- gas-phase DEA pathway of AlCl(NH3) with AlCl⁻ as the ionic fragment and NH3 as the neutral fragment: PBE0-D3(BJ)//ωB97X-D3(BJ) (remark: not checked against measurements) thermochemical threshold energy at 0 K 0.23 eV
- the gas-phase ion-pair formation e⁻ + LaCl2(NHMe) → LaCl2⁻ + NHMe⁺ (rearranged) + e⁻: r2SCAN-D4//ωB97X-D3(BJ) (remark: not checked against measurements) thermochemical threshold energy at 0 K 8.69 eV
- gas-phase dissociative electron attachment e⁻ + Ni(dmap) → Ni + dmap⁻, dmap: 1-dimethylamino-2-propoxo: PBE0-D3(BJ)//ωB97X-D3(BJ) (remark: not checked against measurements; the double hybrid and the other functionals disagree) thermochemical threshold energy at 0 K 1.80 eV
- gas-phase dissociative electron attachment e⁻ + AsH2(OEt) → AsH2 + OEt⁻: PBE0-D3(BJ)//ωB97X-D3(BJ) (remark: not checked against measurements) thermochemical threshold energy at 0 K 1.19 eV
- the gas-phase dissociative electron attachment e⁻ + CuCl(CO) → CuCl⁻ + CO: ωB97M-V//ωB97X-D3(BJ) (remark: not checked against measurements) thermochemical threshold energy at 0 K 0.32 eV
- gas-phase dissociative electron attachment e⁻ + PCl2(NEt2) → PCl(NEt2)⁻ + Cl: ωB97M-V//ωB97X-D3(BJ) (remark: not checked against measurements) thermochemical threshold energy at 0 K 2.30 eV
- the gas-phase dissociative electron attachment e⁻ + W(CO)3(PH3) → W(CO)2(PH3)⁻ + CO: ωB97M-V//ωB97X-D3(BJ) (remark: not checked against measurements) thermochemical threshold energy at 0 K 0.91 eV
- gas-phase ion-pair dissociation e⁻ + TaOF2 → TaF2⁺ + O⁻ + e⁻: r2SCAN-D4//ωB97X-D3(BJ) (remark: not checked against measurements) thermochemical threshold energy at 0 K 14.67 eV
- H⁻ production by DEA to gas-phase BHI2 with BI2 as the neutral fragment: ωB97M-V//ωB97X-D3(BJ) (remark: not checked against measurements) thermochemical threshold energy at 0 K 3.62 eV
- SiClBr + Cl⁺ + 2e⁻ channel in the electron ionization of gas-phase SiCl2Br: CCSD(T)//ωB97X-D3(BJ) (remark: not checked against measurements) thermochemical threshold energy at 0 K 15.69 eV
- gas-phase ion-pair formation e⁻ + SnF4(NHMe2) → SnF4⁻ + HNMe2⁺ + e⁻: ωB97M-V//ωB97X-D3(BJ) (remark: not checked against measurements) thermochemical threshold energy at 0 K 7.16 eV
- gas-phase ion-pair formation e⁻ + GaMe(O2CH) → GaMe⁺ + O2CH⁻ + e⁻: ωB97M-V//ωB97X-D3(BJ) (remark: not checked against measurements) thermochemical threshold energy at 0 K 7.46 eV
- the gas-phase dissociative ionization e⁻ + pyrrolidine → NC4H8 + H⁺ + 2 e⁻: CCSD(T)//ωB97X-D3(BJ) thermochemical threshold energy at 0 K 17.47 eV
- gas-phase dissociative electron attachment e⁻ + InMe2(tBu) → InMe2⁻ + tBu: ωB97M-V//ωB97X-D3(BJ) (remark: not checked against measurements) thermochemical threshold energy at 0 K 0.98 eV
- the gas-phase ion-pair formation e⁻ + AlCl(NCO) → Al(NCO)⁺ + Cl⁻ + e⁻: ωB97M-V//ωB97X-D3(BJ) (remark: not checked against measurements) thermochemical threshold energy at 0 K 8.51 eV
- the gas-phase dissociative electron attachment e⁻ + GaHF → GaH + F⁻: r2SCAN-D4//ωB97X-D3(BJ) (remark: not checked against measurements) thermochemical threshold energy at 0 K 0.97 eV
- gas-phase ion-pair process e⁻ + GaH(OH)2 → GaH(OH)⁺ + OH⁻ + e⁻: r2SCAN-D4//ωB97X-D3(BJ) (remark: not checked against measurements) thermochemical threshold energy at 0 K 10.11 eV
- gas-phase dissociative ionization e⁻ + Mo(CO)2(PMe3) → Mo(CO)2⁺ + PMe3 + 2 e⁻: PBE0-D3(BJ)//ωB97X-D3(BJ) (remark: not checked against measurements) thermochemical threshold energy at 0 K 9.59 eV
- the gas-phase dissociative ionization e⁻ + Ru(NMe2)2 → Ru(NMe2)⁺ + NMe2 + 2 e⁻: B2GP-PLYP-D3(BJ)//ωB97X-D3(BJ) (remark: not checked against measurements; a ground state's spin is unsure) thermochemical threshold energy at 0 K 9.80 eV
- gas-phase DEA pathway of BCl2(O2CH) with BCl2⁻ as the ionic fragment and O2CH as the neutral fragment: ωB97M-V//ωB97X-D3(BJ) (remark: not checked against measurements) thermochemical threshold energy at 0 K 4.28 eV
- gas-phase dissociative ionization e⁻ + SnH2(NMe3) → SnH2 + NMe3⁺ + 2 e⁻: B2GP-PLYP-D3(BJ)//ωB97X-D3(BJ) (remark: not checked against measurements) thermochemical threshold energy at 0 K 8.81 eV
- the gas-phase dissociative ionization e⁻ + TiF4(NH3) → TiF4 + NH3⁺ + 2 e⁻: r2SCAN-D4//ωB97X-D3(BJ) (remark: not checked against measurements) thermochemical threshold energy at 0 K 10.70 eV
- reaction SbH2(NH2)(g) + e⁻ → SbH2(g) + NH2⁺(g) + 2e⁻: B2GP-PLYP-D3(BJ)//ωB97X-D3(BJ) (remark: not checked against measurements) thermochemical threshold energy at 0 K 13.59 eV
- gas-phase DEA pathway of CH2SiH3 with SiH3⁻ as the ionic fragment and CH2 as the neutral fragment, parent molecule: silylmethyl radical: CCSD(T)//ωB97X-D3(BJ) (remark: not checked against measurements) thermochemical threshold energy at 0 K 2.76 eV
- the gas-phase dissociative electron attachment e⁻ + AlMe2(AsH3) → AlMe(AsH3) + CH3⁻: ωB97M-V//ωB97X-D3(BJ) (remark: not checked against measurements) thermochemical threshold energy at 0 K 1.87 eV
- LaCl2 + H⁺ + 2e⁻ channel in the electron ionization of gas-phase LaHCl2: CCSD(T)//ωB97X-D3(BJ) (remark: not checked against measurements) thermochemical threshold energy at 0 K 16.50 eV
- O⁻ production by DEA to gas-phase WOCl2 with WCl2 as the neutral fragment: B2GP-PLYP-D3(BJ)//ωB97X-D3(BJ) (remark: not checked against measurements; a ground state's spin is unsure) thermochemical threshold energy at 0 K 6.52 eV
- the gas-phase dissociative ionization e⁻ + GaH(NH3) → GaH + NH3⁺ + 2 e⁻: r2SCAN-D4//ωB97X-D3(BJ) (remark: not checked against measurements) thermochemical threshold energy at 0 K 10.40 eV
- the gas-phase dissociative ionization e⁻ + AsH2(NH2) → AsH2 + NH2⁺ + 2 e⁻: ωB97M-V//ωB97X-D3(BJ) (remark: not checked against measurements) thermochemical threshold energy at 0 K 13.80 eV
- gas-phase ion-pair formation e⁻ + Fe(OH)(Me-amd) → Fe(OH)⁺ + Me-amd⁻ + e⁻, Me-amd: N,N'-dimethylacetamidinato: r2SCAN-D4//ωB97X-D3(BJ) (remark: not checked against measurements) thermochemical threshold energy at 0 K 10.01 eV
- gas-phase dissociative ionization e⁻ + SnMe2Et → SnMe2⁺ + C2H5 + 2 e⁻: PBE0-D3(BJ)//ωB97X-D3(BJ) (remark: not checked against measurements) thermochemical threshold energy at 0 K 9.05 eV
- reaction Ru(CO)4(NH3)(g) + e⁻ → Ru(CO)4⁺(g) + NH3(g) + 2e⁻: ωB97M-V//ωB97X-D3(BJ) (remark: not checked against measurements; far from the other functionals) thermochemical threshold energy at 0 K 8.03 eV